Calculated properties

At the DFT (r2SCAN) level, a Ga atom (with a share of the trapped electrons; neighbours O at 1.86, 1.91 and 1.92 Å; nearest metal Zn at 2.41 Å; 1.97 Å from the defect) at an O vacancy (charge 0; the missing O was bonded to 2 In, 1 Ga and 1 Zn; nearest metals Zn at 1.7 Å, Ga at 2.0 Å, In at 2.4 Å, In at 2.6 Å and Ga at 3.2 Å) in amorphous In-Ga-Zn oxide (In:Ga:Zn = 4:1:1) (remark: a learned potential made the glass) shows a s-electron gain inside the atomic sphere vs. the same atom with no defect of 0.09.
At the DFT (r2SCAN) level, an In atom (with a share of the trapped electrons; neighbours O at 2.11, 2.12 and 2.20 Å; nearest metal Zn at 3.06 Å; 1.71 Å from the defect) at an O vacancy with one H 2.7 Å away (charge -1; as H on metal; the missing O was bonded to 2 In and 2 Zn; the metals nearest to the vacant site are In at 1.7 Å, Zn at 1.9 Å, In at 2.0 Å, Zn at 2.7 Å and Ga at 3.6 Å) in amorphous In-Ga-Zn oxide (In:Ga:Zn = 5:1:6) (remark: a learned potential made the glass; it may ionize in a larger cell; metals trap two of the electrons, and in HSE06 such forms are almost never as stable as charge +1) shows a s-electron gain inside the atomic sphere vs. the same atom with no defect of 0.15.
According to DFT (r2SCAN), a Ga atom (with a share of the trapped electrons; neighbours O at 1.87, 1.88 and 1.91 Å; nearest metal Ga at 2.38 Å; 4.16 Å from the defect) at interstitial H (charge -1; as a hydroxyl; nearest metals Ga at 2.6 Å, Ga at 2.6 Å, Ga at 2.8 Å, Ga at 2.8 Å and In at 3.0 Å) in In-Ga-O in the amorphous phase (In:Ga at. ratio 1:5) (remark: a learned potential made the glass; the structure isn't a minimum in HSE06; metals trap two of the electrons, and in HSE06 such forms are almost never as stable as charge +1; includes a lasting rearrangement of the glass) has a s-electron gain inside the atomic sphere vs. the same atom with no defect of 0.12.